Computed values

Crystal & Case & Theory & Remark & Difference in gas-referenced transition-state energy between the covered and clean surfaces (covered − clean) [eV] \\
\hline
the reaction Ru(C6H6)(chd)* → Ru(C6H6)* + chd* on Ru(10-15) precovered with 5.9 CO per nm² & 1.69 nm² cell, chd: 1,3-cyclohexadiene & rev-vdW-DF2 & this method missed its lab check on clean surfaces' barriers; the barrier may be too high, as the path starts above the reactants' lowest state; DFT didn't follow the whole path; it binds differently on the clean surface & 1.42 \\
reaction Mo(C6H6)(CO)3* → Mo(cyclo[CCHCHCHCHCH])(CO)3* + H* on Mo(110) precovered with 11.4 H per nm² & A = 1.75 nm² & optB88-vdW//rev-vdW-DF2 & the same calculation in rev-vdW-DF2 missed its lab check on clean surfaces' barriers; the barrier may be too high, as the path starts above the reactants' lowest state; it binds differently on the clean surface & 2.01 \\